- AlGaIn₄N₆(010) surface (Cm), 5.1 Å film: r²SCAN surface energy 1.74 J/m²
- shcherbinaite (O₅V₂), (010) slab, 17.5 Å film: GGA-PBEsol surface energy 0.70 J/m²
- Al₄BSb₅(100) surface (Imm2), 4.2 Å film: GGA-PBEsol surface energy 0.54 J/m²
- Cd₃Hg₂S₃Se₂(112̄0) surface (R3m), 4.3 Å film: GGA-PBE surface energy 0.18 J/m²
- ilmenite-type ZnTiO3 (R-3), (0001) surface, 4.6 Å film: MACE-MPA-0 (machine-learned potential) surface energy 0.68 J/m²
- Mo₂OP₂(0001) surface (R3̄m), 6.2 Å film: GGA-PBE (remark: doubtful: it includes the strain energy of another functional's geometry) surface energy 0.80 J/m²
- Ni₂SSe(112̄0) surface (P6̄m2), 3.6 Å film: RPBE (remark: doubtful: it includes the strain energy of another functional's geometry) surface energy 0.07 J/m²
- wurtzite AlAs(101̄0) surface, 10.5 Å film: PET-OMat-S (machine-learned potential) surface energy 0.63 J/m²
- SeSiZr(100) surface (P4/nmm), 5.4 Å film: GGA-PBE (remark: doubtful: it includes the strain energy of another functional's geometry) surface energy 1.62 J/m²
- FeB-type PtY(100) surface (Pnma), 10.4 Å film: revPBE (remark: doubtful: it includes the strain energy of another functional's geometry) surface energy 1.17 J/m²
- TaNbN2 (Imm2), (100) surface, 4.4 Å film: GGA-PBE (remark: doubtful: it includes the strain energy of another functional's geometry) surface energy 3.19 J/m²
- As₄In₅P(100) surface (I4̄m2), 6.4 Å film: r²SCAN surface energy 0.64 J/m²
- N₃Ti₂Zr(010) surface (Immm), 8.7 Å film: GGA-PBEsol surface energy 1.50 J/m²
- MnP₄Rh(110) surface (P2/m), 4.8 Å film: DFT-LDA (remark: doubtful) surface energy 1.03 J/m²
- B2 AlSc(110) surface (Pm3̄m), 16.6 Å film: r²SCAN (remark: doubtful: it includes the strain energy of another functional's geometry) surface energy 1.37 J/m²
- Al₂PSb(112̄0) surface (R3m), 4.1 Å film: PET-MAD-S 1.6 (machine-learned potential) surface energy 0.55 J/m²
- hcp Cu(0001) surface (P6₃/mmc), 16.5 Å film: SevenNet-0 (machine-learned potential) surface energy 1.30 J/m² [observed: Cu (Fm-3m): mean surface energy 1.65 J/m²]
- hcp Co(0001) surface (P6₃/mmc), 6.0 Å film: EAM (force field) surface energy 2.42 J/m² [observed: Co (β (HCP), P63/mmc): mean surface energy 2.1 J/m²]
- ScZn₂(001) surface (I4₁/amd), 11.8 Å film: DFT-LDA (remark: doubtful: it includes the strain energy of another functional's geometry) surface energy 1.17 J/m²
- B₂Mo₃(100) surface (P4/mbm), 12.1 Å film: r²SCAN (remark: doubtful: it includes the strain energy of another functional's geometry) surface energy 3.22 J/m²
- B₂CoFe₃(110) surface (Fmm2), 3.6 Å film: r²SCAN (remark: doubtful: it includes the strain energy of another functional's geometry) surface energy 2.62 J/m²
- CoNiSi₂(010) surface (Pmn2₁), 10.3 Å film: GGA-PBEsol (remark: doubtful: it includes the strain energy of another functional's geometry) surface energy 2.94 J/m²
- AlAs₅Ga₂In₂(010) surface (Cm), 8.2 Å film: SCAN (remark: doubtful: it includes the strain energy of another functional's geometry) surface energy 0.64 J/m²
- GeLi₄S₆Si(010) surface (Cm), 17.7 Å film: MACE-MPA-0 (machine-learned potential) surface energy 0.27 J/m²
- WMoN (P2/m), (110) surface, 7.4 Å film: PET-OMat-S (machine-learned potential) surface energy 2.19 J/m²
- wurtzite MgSe(101̄0) surface, 7.3 Å film: RPBE+D3 (remark: doubtful: it includes the strain energy of another functional's geometry) surface energy 0.57 J/m²
- lautite (AsCuS) (Pnma), (001) slab, 8.0 Å film: r²SCAN surface energy 1.07 J/m²
- GdGe₂Y(010) surface (Amm2), 4.3 Å film: r²SCAN surface energy 1.69 J/m²
- rock salt ClLi(110) surface, 3.6 Å film: GGA-PBE (remark: doubtful: it includes the strain energy of another functional's geometry) surface energy 0.21 J/m²
- Cd₄HgTe₅(100) surface (Imm2), 4.6 Å film: r²SCAN (remark: doubtful: it includes the strain energy of another functional's geometry) surface energy 0.21 J/m²
- Al5P4As (I-4), (100) surface, 4.4 Å film: revPBE (remark: doubtful: it includes the strain energy of another functional's geometry) surface energy 1.00 J/m²
- hexagonal La₂O₃(0001) surface (P3̄m1), 12.1 Å film: r²SCAN surface energy 0.80 J/m²